Hg4SeTe3 (Pmm2) was studied in DFT-r2SCAN, where its volume equals 33.9 Å^3/atom.